According to GGA-PBEsol, ZnMg2O3 in I4/mmm (P = 16 GPa) (remark: without LO-TO splitting) has a highest zone-center phonon frequency of 602 cm-1.
At the MACE-MPA-0 (machine-learned potential) level, TiAg4Al in Cmmm (remark: without LO-TO splitting) shows a highest zone-center phonon frequency of 233 cm-1.
According to HSE, PdRhAs in P4/nmm (remark: without LO-TO splitting) has a highest zone-center phonon frequency of 295 cm-1.
At the GGA-PBEsol level, TiSi2 in P6422 (remark: without LO-TO splitting) shows a highest zone-center phonon frequency of 392 cm-1.
At the r²SCAN level, HgCd2O3 in R-3m (remark: without LO-TO splitting) shows a highest zone-center phonon frequency of 659 cm-1.
According to r²SCAN, CuSi in Immm (P = 7.5 GPa) (remark: without LO-TO splitting) has a highest zone-center phonon frequency of 466 cm-1.
At the r²SCAN level, PtCr2 in Fd-3m (remark: without LO-TO splitting) shows a highest zone-center phonon frequency of 285 cm-1.
According to r²SCAN, ZnCuTiMg in F-43m (P = 5 GPa) (remark: without LO-TO splitting) has a highest zone-center phonon frequency of 314 cm-1.
According to GGA-PBEsol, Si3C2 in Cm (biaxially strained by -0.8% in the (001) plane) (remark: without LO-TO splitting) has a highest zone-center phonon frequency of 991 cm-1.
According to GGA-PBEsol, Ga3Ir3TiHf2Mg3 in Imm2 (biaxially strained by +3.6% in the (001) plane) (remark: without LO-TO splitting) has a highest zone-center phonon frequency of 348 cm-1.
At the PET-OMat-S (machine-learned potential) level, HfNb2Mo3 in Cmmm (remark: without LO-TO splitting) shows a highest zone-center phonon frequency of 215 cm-1.
At the r²SCAN level, HgCaSrP2 in Cmc21 (remark: without LO-TO splitting) shows a highest zone-center phonon frequency of 280 cm-1.